Simulation summary

Q: What does PBEsol on r²SCAN+rVV10 geometries give for an unsupported 6-cation-layer (100) slab cleaved from ferroelectric o-Hf0.5Zr0.5O2 (Pca21) (polar axis c, Hf and Zr in alternate planes, 1×2 cell, bare, doped with 1 Ce for Hf per 51 Å² cell, dopants in the middle layers) (remark: not checked against measurements)?
A: The energy of solution per Ce ion, fluorite CeO2 taken up, monoclinic HfO2 given off is 0.563 eV per Ce.